Computed values

r2SCAN-D4//PBE0-D3(BJ) run on gas-phase reaction HfCl3(NHiPr) → HfHCl3 + HN=CMe2 (remark: not checked against measurements) finished: reaction enthalpy change, ΔH_rxn (298 K) = 216.2 kJ mol⁻¹
optB88-vdW//PBE0-D3(BJ) run on the gas-phase reaction AlH(CH3)Br → Al(CH3)Br + H (remark: not checked against measurements) finished: molar enthalpy of reaction at 298 K = 337.7 kJ mol⁻¹
PBE0-D3(BJ)//ωB97X-D3(BJ) run on gas-phase silylation Pt(MeCp)(CH3)3 + SiH4 → Pt(SiH3)(CH3)3 + MeCpH, MeCpH: 1-methylcyclopentadiene (remark: not checked against measurements; a species has a lower, rearranged form) finished: enthalpy change from reactants to products at 298 K = 70.4 kJ mol⁻¹
ωB97M(2)//PBE0-D3(BJ) run on gas-phase reaction Al(CH3)ClF → Al(CH3)F + Cl (remark: not checked against measurements) finished: molar enthalpy of reaction at 298 K = 499.0 kJ mol⁻¹
PBE0-D3(BJ) run on the gas-phase reaction Ca(OtBu)2 → Ca(OH)(OtBu) + Me2C=CH2 (remark: not checked against measurements) finished: reaction enthalpy change, ΔH_rxn (298 K) = 68.7 kJ mol⁻¹, reaction entropy at 298 K and 1 bar = 171 J/(mol K)
PW6B95-D3(BJ)//ωB97X-D3(BJ) run on abstraction reaction In(CH3)3 + Cl → In(CH2)(CH3)2 + HCl in the gas phase finished: enthalpy change from reactants to products at 298 K = -11.0 kJ mol⁻¹
ωB97M(2)//PBE0-D3(BJ) run on the gas-phase reaction Mo(OiPr)6 + H2O → Mo(OH)(OiPr)5 + iPrOH (remark: not checked against measurements) finished: reaction enthalpy change, ΔH_rxn (298 K) = 20.8 kJ mol⁻¹
r2SCAN-D4//PBE0-D3(BJ) run on gas-phase reaction Si(NHEt)(OMe)3 → SiH(OMe)3 + HN=CHMe (remark: not checked against measurements) finished: reaction enthalpy change, ΔH_rxn (298 K) = 165.4 kJ mol⁻¹
r2SCAN-D4//PBE0-D3(BJ) run on the gas-phase reaction Mg(NiPr2)2 → MgH(NiPr2) + iPrN=CMe2 (remark: not checked against measurements) finished: reaction enthalpy change, ΔH_rxn (298 K) = 131.6 kJ mol⁻¹
PBE0-D3(BJ)//ωB97X-D3(BJ) run on gas-phase abstraction Ru(cymene)(tmm) + H → Ru(cyclo[C(CH(CH2)(CH3))CHCHC(CH3)CHCH])(tmm) + H2, cymene: p-cymene, tmm: trimethylenemethane (remark: the same calculation in ωB97M-V missed its lab check on transition metals' reaction enthalpies) finished: enthalpy change from reactants to products at 298 K = -6.8 kJ mol⁻¹
PW6B95-D3(BJ)//ωB97X-D3(BJ) run on the gas-phase reaction HfI4 + HOSiH2OSiH2OH → Hf(OSiH2OSiH2OH)I3 + HI, second reactant: a molecular model of a pair of neighbouring silanols; surface modeled: silica (remark: not checked against measurements; the new group bends back onto the metal, which a surface may not allow) finished: enthalpy change from reactants to products at 298 K = -65.0 kJ mol⁻¹
PBE0-D3(BJ) run on gas-phase reaction WOCl → WO + Cl (remark: spin-orbit coupling is treated only roughly; a ground state's spin is unsure) finished: molar enthalpy of reaction at 298 K = 462.5 kJ mol⁻¹, reaction entropy at 298 K and 1 bar = 91 J/(mol K)
ωB97M-V//PBE0-D3(BJ) run on gas-phase reaction Ir(MeCp)(chd) + NH3 → Ir(NH2)(chd) + MeCpH, chd: 1,3-cyclohexadiene (remark: not checked against measurements) finished: reaction enthalpy change, ΔH_rxn (298 K) = 200.5 kJ mol⁻¹, ΔG_rxn at 298 K and 1 bar = 187 kJ mol⁻¹, ΔG_rxn at 500 K and 1 bar = 177 kJ mol⁻¹, ΔG_rxn at 700 K and 1 bar = 167 kJ mol⁻¹
r2SCAN-D4//PBE0-D3(BJ) run on the gas-phase reaction Zn(C2H5)Cl → Zn(C2H5) + Cl (remark: not checked against measurements) finished: molar enthalpy of reaction at 298 K = 449.5 kJ mol⁻¹
r2SCAN-D4//ωB97X-D3(BJ) run on gas-phase ligand-exchange reaction SiHCl3 + Zn(C2H5)2 → SiHCl2CH2CH3 + Zn(C2H5)Cl (remark: not checked against measurements) finished: enthalpy change from reactants to products at 298 K = -89.9 kJ mol⁻¹
ωB97M-V//ωB97X-D3(BJ) run on gas-phase ligand exchange between Ni(CH2CHCH2)Cp and SiH2Cl2 to form NiHCp and SiHCl2CH2CHCH2 (remark: not checked against measurements) finished: enthalpy change from reactants to products at 298 K = 74.1 kJ mol⁻¹, molar Gibbs energy change on reaction at 100 °C and a pressure of 1 bar = 56.1 kJ mol⁻¹, molar Gibbs energy change on reaction at 200 °C and a pressure of 1 bar = 51.8 kJ mol⁻¹, molar Gibbs energy change on reaction at 300 °C and a pressure of 1 bar = 47.5 kJ mol⁻¹, molar Gibbs energy change on reaction at 400 °C and a pressure of 1 bar = 43.3 kJ mol⁻¹
ωB97M(2)//PBE0-D3(BJ) run on the gas-phase reaction Ir(EtCp)(cod) + NH3 → Ir(NH2)(cod) + EtCpH, cod: 1,5-cyclooctadiene (remark: not checked against measurements; a species has a lower, rearranged form) finished: reaction enthalpy change, ΔH_rxn (298 K) = 257.5 kJ mol⁻¹
rev-vdW-DF2//PBE0-D3(BJ) run on gas-phase reaction Al(iPr-amd)I2 → AlHI2 + CH3CH(CH3)NC(CH3)NC(CH3)CH3, iPr-amd: N,N'-diisopropylacetamidinate (remark: not checked against measurements) finished: molar enthalpy of reaction at 298 K = 287.6 kJ mol⁻¹
ωB97M-V//ωB97X-D3(BJ) run on gas-phase reaction SiH(CH3)3 + HCl → SiHCl(CH3)2 + CH4 finished: enthalpy change from reactants to products at 298 K = -107.8 kJ mol⁻¹, molar Gibbs energy change on reaction at 100 °C and a pressure of 1 bar = -109.2 kJ mol⁻¹, molar Gibbs energy change on reaction at 200 °C and a pressure of 1 bar = -109.3 kJ mol⁻¹, molar Gibbs energy change on reaction at 300 °C and a pressure of 1 bar = -109.3 kJ mol⁻¹, molar Gibbs energy change on reaction at 400 °C and a pressure of 1 bar = -109.1 kJ mol⁻¹
rev-vdW-DF2//PBE0-D3(BJ) run on gas-phase reaction CH2CHC(O)CHCHCCH → CH2CHCO + CHCHCCH (remark: not checked against measurements) finished: molar enthalpy of reaction at 298 K = 385.9 kJ mol⁻¹
r2SCAN-D4//PBE0-D3(BJ) run on gas-phase reaction SnH3(tBu) → SnH4 + Me2C=CH2 (remark: not checked against measurements) finished: reaction enthalpy change, ΔH_rxn (298 K) = 79.6 kJ mol⁻¹
CCSD(T)//ωB97X-D3(BJ) run on formation of V(SiH2Cl)Cl3 from VCl4 and SiH2 via gas-phase insertion (remark: the same calculation in ωB97M-V missed its lab check on transition metals' reaction enthalpies) finished: enthalpy change from reactants to products at 298 K = -210.8 kJ mol⁻¹
r2SCAN-D4//PBE0-D3(BJ) run on gas-phase reaction Zr(CH3)2Cp2 → ZrCp2 + C2H6 (remark: not checked against measurements) finished: molar enthalpy of reaction at 298 K = 161.3 kJ mol⁻¹
ωB97M-V//ωB97X-D3(BJ) run on the gas-phase protolysis Ir(MeCp)(cod) + HI → Ir(cod)I + MeCpH, MeCpH: 1-methylcyclopentadiene, cod: 1,5-cyclooctadiene (remark: this method missed its lab check on transition metals' reaction enthalpies) finished: enthalpy change from reactants to products at 298 K = 89.7 kJ mol⁻¹, molar Gibbs energy change on reaction at 100 °C and a pressure of 1 bar = 69.7 kJ mol⁻¹, molar Gibbs energy change on reaction at 200 °C and a pressure of 1 bar = 64.7 kJ mol⁻¹, molar Gibbs energy change on reaction at 300 °C and a pressure of 1 bar = 59.9 kJ mol⁻¹, molar Gibbs energy change on reaction at 400 °C and a pressure of 1 bar = 55.2 kJ mol⁻¹
r2SCAN+rVV10//PBE0-D3(BJ) run on gas-phase reaction cyclo[C(CH3)CH2CH2CH2CH2CH] → cyclo[C(CH3)CH2CH2CH2CHCH] + H (remark: not checked against measurements) finished: molar enthalpy of reaction at 298 K = 319.5 kJ mol⁻¹
ωB97M-V//PBE0-D3(BJ) run on gas-phase reaction AlEt2Cl + H2O → AlEt2(OH) + HCl (remark: not checked against measurements) finished: reaction enthalpy change, ΔH_rxn (298 K) = 31.3 kJ mol⁻¹, ΔG_rxn at 298 K and 1 bar = 32 kJ mol⁻¹, ΔG_rxn at 500 K and 1 bar = 32 kJ mol⁻¹, ΔG_rxn at 700 K and 1 bar = 31 kJ mol⁻¹
ωB97M-V//PBE0-D3(BJ) run on gas-phase reaction Al(N(CH3)2)F2 → AlHF2 + CH3NCH2 (remark: not checked against measurements) finished: molar enthalpy of reaction at 298 K = 175.6 kJ mol⁻¹
PBE0-D3(BJ)//ωB97X-D3(BJ) run on the gas-phase silylation ZrCl4 + Si2H6 → Zr(SiH3)Cl3 + SiH3Cl (remark: not checked against measurements) finished: enthalpy change from reactants to products at 298 K = 111.7 kJ mol⁻¹
PBE0-D3(BJ) run on the gas-phase reaction BiPh3 + NH3 → BiPh2(NH2) + C6H6 (remark: not checked against measurements) finished: reaction enthalpy change, ΔH_rxn (298 K) = 1.2 kJ mol⁻¹, reaction entropy at 298 K and 1 bar = 24 J/(mol K)
ωB97M-V//ωB97X-D3(BJ) (ωB97X-V for some structures) run on gas-phase reaction Ru(chd)(CO)2 + Si(OH)2(OSiH3)2 → RuH(OSi(OH)(OSiH3)2)(chd)(CO)2, second reactant: a molecular model of a geminal silanol; surface modeled: silica; chd: 1,3-cyclohexadiene (remark: not checked against measurements; the new group bends back onto the metal, which a surface may not allow) finished: enthalpy change from reactants to products at 298 K = -44.3 kJ mol⁻¹, molar Gibbs energy change on reaction at 100 °C and a pressure of 1 bar = 36.3 kJ mol⁻¹, molar Gibbs energy change on reaction at 200 °C and a pressure of 1 bar = 58.5 kJ mol⁻¹, molar Gibbs energy change on reaction at 300 °C and a pressure of 1 bar = 80.6 kJ mol⁻¹, molar Gibbs energy change on reaction at 400 °C and a pressure of 1 bar = 102.7 kJ mol⁻¹
PW6B95-D3(BJ)//ωB97X-D3(BJ) run on gas-phase oxidative addition Mo(CH2CHCH2)Cp(CO) + HCl → MoH(CH2CHCH2)CpCl(CO) (remark: the same calculation in ωB97M-V missed its lab check on transition metals' reaction enthalpies; a species has a lower, rearranged form) finished: enthalpy change from reactants to products at 298 K = -121.6 kJ mol⁻¹
r2SCAN-D4//PBE0-D3(BJ) run on gas-phase reaction Al(CH3CH(CH2)CH3)Br2 → Al(CH3CH(CH2)CH3)Br + Br (remark: not checked against measurements) finished: molar enthalpy of reaction at 298 K = 417.1 kJ mol⁻¹